First-principles data

rock-salt VN [Fm-3m], neutral V vacancy, V-rich / r²SCAN / unrelaxed formation energy E_f 3.06 eV / variation of the total magnetic moment 0.3 μ_B
GeAt4O12 [P-1], interstitial H atom / HSE / (+/-) thermodynamic transition level above the valence band edge 2.35 eV / (+/-) thermodynamic transition level below the conduction band edge 0.96 eV
GaAlSb2 [P-4m2], interstitial Sb / r2SCAN+rVV10 with HSE06 band edges (remark: further charges may be stable) / ZPL for capture of a valence-band hole (initial charge state -1) 0.58 eV / relaxation energy for hole capture in charge state -1 0.11 eV / mean phonon energy ħω for hole capture at q = -1 24 meV / classical barrier for nonradiative hole capture in charge state -1 0.52 eV / luminescence band maximum for radiative capture of a hole by the defect with charge -1 0.47 eV / 300 K emission peak width (FWHM) for capture of a VBM hole by the -1 charge state 0.18 eV
Tb2Ni2Zn [Immm], (101) surface, ending in Zn over Tb / r²SCAN / E_vac − EF 3.31 eV